We ran ωB97M-V/SMD//B3LYP-D4 on the wet-etch intermediate for aqueous cleavage of the Al-P bond in AlCl2(H2O)-PH2, a cluster model of AlP, by water (3 further explicit waters, in pure water, hydrolysis; at this point: with the bond whole and no new group other than water on the metal) and found that its Al–P(leaving group) Wiberg bond index is 0.43, its IAO-derived charge of the aluminum center is 1.11 e and its IAO partial charge of the leaving phosphorus atom is 0.22 e.
When the first intermediate of H2O2-mediated aqueous oxidation of the Al-P bond in Al(OH)2(H2O)-PH2, a cluster representing AlP (3 further explicit waters, etchant at 1 mol/L, multistep oxidation; at this point: with the bond whole and no new group other than water on the metal) is calculated with ωB97M-V/SMD//B3LYP-D4, the Al–P(leaving group) Wiberg bond index is 0.55, the IAO-derived charge of the aluminum center is 1.42 e and the IAO partial charge of the leaving phosphorus atom is 0.24 e.